Simulation summary

According to r²SCAN+rVV10, C6H2N10O10 [P2_1/c] has a formation energy relative to the convex hull of 894 meV/atom, a cohesive energy (E_coh) of 4.46 eV/atom and a D_calc of 1.97 g cm⁻³.
At the r²SCAN+U level, SrCuRuO6 [C2] shows a Curie temperature (Tc) of 14 K, a mean-field ordering temperature of 21 K, a Weiss constant θ of 21 K, an energy width of the spin-wave spectrum of 18 meV, a spin wave stiffness D of 36 meV Å² and an exchange stiffness constant of 0.12 pJ/m.
According to DFT (r2SCAN), Ta6Mo5Mn [Immm] has a theoretical electronic band gap E_g with SOC included of 0.00 eV.
At the DFT (r2SCAN) level, Sr4Al3Si [Pmm2] shows a volume of 32 Å³ per atom.
According to DFT (r2SCAN), MgCd2O3 [P-3m1] has a heat of formation of -1.8 eV/atom.
According to DFT (r2SCAN), HfTiN [C2/m] has a resistivity × MFP, worst axis of 22.2 ×10⁻¹⁶ Ω m².
At the r²SCAN+U level, Ba2PuPoO6 [P-1] shows a local magnetic moment on Pu of 3.57 μB.
According to DFT (r2SCAN), Ti4Co2Zn5 [P2/m] has a volume of 15 Å³ per atom.
At the r²SCAN+U level, Sr3Mn2ZrO9 [P-3m1] shows a magnetic moment of 0.0 Bohr magnetons per atom.
At the hybrid DFT (HSE06) level, CoHf6N4 [Cmcm] shows a max abs(m) in Co atomic spheres of 1.44 μB.
According to DFT (r2SCAN), Y5PdAg4 [P4/mmm] has a B_0 of 76 GPa.
According to r²SCAN+U+rVV10, MnInIBr4 [C2/m] has a zz component of the Mn electric-field-gradient tensor in its principal axis system of -2.59 ×10²¹ V/m², an electric field gradient asymmetry η at the manganese nucleus of 0.40, a size of the Mn NMR quadrupolar coupling C_Q of 20.7 MHz, a highest NQR transition frequency for Mn of 6.02 MHz, a zz component of the In electric-field-gradient tensor in its principal axis system of -10.9 ×10²¹ V/m² and an electric field gradient asymmetry η at the indium nucleus of 0.59.